DFT results

According to r²SCAN+rVV10, orthorhombic Cs2MgCl4 (Pnma) has a mean on-site force constant Φii of Cs of 26 N/m, a mean on-site force constant Φii of Mg of 150 N/m and a mean on-site force constant Φii of Cl of 56 N/m.

According to r²SCAN, CaAsP (Pm) has a mean on-site force constant Φii of Ca of 77 N/m, a mean on-site force constant Φii of As of 128 N/m and a mean on-site force constant Φii of P of 119 N/m.

According to r²SCAN+U, cubic quadruple perovskite CaMn7O12 has a mean on-site force constant Φii of Ca of 71 N/m, a mean on-site force constant Φii of Mn of 307 N/m and a mean on-site force constant Φii of O of 165 N/m.

According to r²SCAN, SrRh2B2 (Fddd) has a mean on-site force constant Φii of Sr of 90 N/m, a mean on-site force constant Φii of Rh of 252 N/m and a mean on-site force constant Φii of B of 163 N/m.

At the r²SCAN+rVV10 level, monoclinic MnIn2Se2S2 (C2) shows a mean on-site force constant Φii of Mn of 107 N/m, a mean on-site force constant Φii of In of 152 N/m, a mean on-site force constant Φii of Se of 120 N/m and a mean on-site force constant Φii of S of 124 N/m.

At the r²SCAN+U level, CoAsO4 (I41md) shows a mean on-site force constant Φii of Co of 532 N/m, a mean on-site force constant Φii of As of 510 N/m and a mean on-site force constant Φii of O of 319 N/m.

At the r²SCAN+rVV10 level, tetragonal SrGaAlSe4 (P4/nbm) shows a mean on-site force constant Φii of Sr of 56 N/m, a mean on-site force constant Φii of Ga of 157 N/m, a mean on-site force constant Φii of Al of 184 N/m and a mean on-site force constant Φii of Se of 122 N/m.

At the r²SCAN level, hexagonal YbCd2 (P63/mmc) shows a mean on-site force constant Φii of Yb of 50 N/m and a mean on-site force constant Φii of Cd of 62 N/m.

At the r²SCAN+U level, triclinic AgCrF6 (P-1) shows a mean on-site force constant Φii of Ag of 185 N/m, a mean on-site force constant Φii of Cr of 547 N/m and a mean on-site force constant Φii of F of 138 N/m.

At the r²SCAN level, icosahedral boron arsenide (B6As) shows a mean on-site force constant Φii of B of 357 N/m and a mean on-site force constant Φii of As of 372 N/m.

According to r²SCAN, Sr3P14 (P21/c) has a mean on-site force constant Φii of Sr of 47 N/m and a mean on-site force constant Φii of P of 176 N/m.

At the r²SCAN+rVV10 level, α-Hg2MoO4 (C2/c) shows a mean on-site force constant Φii of Hg of 130 N/m, a mean on-site force constant Φii of Mo of 730 N/m and a mean on-site force constant Φii of O of 226 N/m.

At the r²SCAN level, monoclinic K2Pt(NO2)4Br2 (P21/c) shows a mean on-site force constant Φii of K of 29 N/m, a mean on-site force constant Φii of Pt of 484 N/m, a mean on-site force constant Φii of N of 788 N/m, a mean on-site force constant Φii of Br of 85 N/m and a mean on-site force constant Φii of O of 398 N/m.

According to r²SCAN, MnFe15 (Pm-3m) has a mean on-site force constant Φii of Mn of 143 N/m and a mean on-site force constant Φii of Fe of 171 N/m.

At the r²SCAN+rVV10 level, orthorhombic Cs2ZrSe3 (Cmcm) shows a mean on-site force constant Φii of Cs of 26 N/m, a mean on-site force constant Φii of Zr of 222 N/m and a mean on-site force constant Φii of Se of 96 N/m.

At the r²SCAN level, hexagonal Zr6CoAs2 (P-62m) shows a mean on-site force constant Φii of Zr of 144 N/m, a mean on-site force constant Φii of Co of 98 N/m and a mean on-site force constant Φii of As of 136 N/m.

At the r²SCAN+rVV10 level, chalcopyrite ZnGeSb2 (I-42d) shows a mean on-site force constant Φii of Zn of 99 N/m, a mean on-site force constant Φii of Ge of 154 N/m and a mean on-site force constant Φii of Sb of 147 N/m.

At the r²SCAN level, Na2Mg2FeH8 (Pbam) shows a mean on-site force constant Φii of Na of 39 N/m, a mean on-site force constant Φii of Mg of 113 N/m, a mean on-site force constant Φii of Fe of 492 N/m and a mean on-site force constant Φii of H of 79 N/m.

According to r²SCAN+rVV10, orthorhombic K2PrCl5 (Pnma) has a mean on-site force constant Φii of K of 32 N/m, a mean on-site force constant Φii of Pr of 155 N/m and a mean on-site force constant Φii of Cl of 57 N/m.

At the r²SCAN level, orthorhombic Na3Ca2BiO6 (Fddd) shows a mean on-site force constant Φii of Na of 56 N/m, a mean on-site force constant Φii of Ca of 156 N/m, a mean on-site force constant Φii of Bi of 452 N/m and a mean on-site force constant Φii of O of 141 N/m.

According to r²SCAN, tetragonal Ti3Ni4Bi4 (I-42m) has a mean on-site force constant Φii of Ti of 138 N/m, a mean on-site force constant Φii of Ni of 147 N/m and a mean on-site force constant Φii of Bi of 167 N/m.

According to r²SCAN, monoclinic Na2BeF4 (P21/c) has a mean on-site force constant Φii of Na of 58 N/m, a mean on-site force constant Φii of Be of 320 N/m and a mean on-site force constant Φii of F of 134 N/m.

According to r²SCAN, orthorhombic MgMnHfSe4 (Imma) has a mean on-site force constant Φii of Mg of 87 N/m, a mean on-site force constant Φii of Mn of 62 N/m, a mean on-site force constant Φii of Hf of 138 N/m and a mean on-site force constant Φii of Se of 107 N/m.

According to r²SCAN, Y6SbO12 (R-3) has a mean on-site force constant Φii of Y of 185 N/m, a mean on-site force constant Φii of Sb of 530 N/m and a mean on-site force constant Φii of O of 168 N/m.

According to r²SCAN, Hf2Pt2InBi (I-42d) has a mean on-site force constant Φii of Hf of 173 N/m, a mean on-site force constant Φii of Pt of 186 N/m, a mean on-site force constant Φii of In of 150 N/m and a mean on-site force constant Φii of Bi of 174 N/m.

According to r²SCAN+rVV10, orthorhombic Ca2CdSb2 (Pnma) has a mean on-site force constant Φii of Ca of 60 N/m, a mean on-site force constant Φii of Cd of 74 N/m and a mean on-site force constant Φii of Sb of 92 N/m.

According to r²SCAN, leningradite PbCu3V2O8Cl2 has a mean on-site force constant Φii of Pb of 66 N/m, a mean on-site force constant Φii of Cu of 186 N/m, a mean on-site force constant Φii of V of 733 N/m, a mean on-site force constant Φii of O of 241 N/m and a mean on-site force constant Φii of Cl of 42 N/m.

According to r²SCAN+U, HT-LiCoO2 has a mean on-site force constant Φii of Li of 54 N/m, a mean on-site force constant Φii of Co of 523 N/m and a mean on-site force constant Φii of O of 259 N/m.

According to r²SCAN, La3YSc4O12 (Pm) has a mean on-site force constant Φii of La of 193 N/m, a mean on-site force constant Φii of Y of 184 N/m, a mean on-site force constant Φii of Sc of 268 N/m and a mean on-site force constant Φii of O of 158 N/m.

At the r²SCAN level, half-Heusler ZrIrSb shows a mean on-site force constant Φii of Zr of 211 N/m, a mean on-site force constant Φii of Ir of 204 N/m and a mean on-site force constant Φii of Sb of 186 N/m.

At the r²SCAN level, tetragonal Li2O2 (P42/mnm) shows a mean on-site force constant Φii of Li of 91 N/m and a mean on-site force constant Φii of O of 200 N/m.

At the r²SCAN level, triclinic IrP2O7 (P-1) shows a mean on-site force constant Φii of Ir of 700 N/m, a mean on-site force constant Φii of P of 929 N/m and a mean on-site force constant Φii of O of 374 N/m.